Calculated properties

crystal & system & functional & remark & thermochemical threshold E_th(0 K) [eV] \\
\hline
CN⁻ formation from gaseous HCN by electron-induced ion-pair dissociation with loss of H⁺ & parent molecule: hydrogen cyanide & CCSD(T)//ωB97X-D3(BJ) & not checked against measurements & 15.13 \\